DFT results

r2SCAN+U predicts that Nb4VO12 in P1 has a magnetic moment per atom of 0.06 Bohr magnetons per atom. r²SCAN gives ScTi2In in Cmcm a magnetic moment per atom of 0.94 Bohr magnetons per atom. r²SCAN gives Ba2Zn5Sn in Cmcm a magnetic moment per atom of 0.05 Bohr magnetons per atom. r²SCAN gives Ce3PdPt2Sn3 in P-62m a magnetic moment per atom of 0.35 Bohr magnetons per atom. r²SCAN predicts that Fe2RhPd3 in Cmmm has a magnetic moment per atom of 1.46 Bohr magnetons per atom. r²SCAN gives La2FeGe2 in C2/m a magnetic moment per atom of 0.00 Bohr magnetons per atom. r2SCAN+U gives Cu4OF5 in P2/c a magnetic moment per atom of 0.00 Bohr magnetons per atom. r²SCAN predicts that Y5In3Al in P63/mcm has a magnetic moment per atom of 0.09 Bohr magnetons per atom.